Simulation summary

* ordered inverse spinel zinc orthostannate [#91], vacant O site, site 8d at 0.01 0.26 0.76: HSE06 (remark: further charges may be stable) emission width at 300 K (hole capture at charge +1) 0.65 eV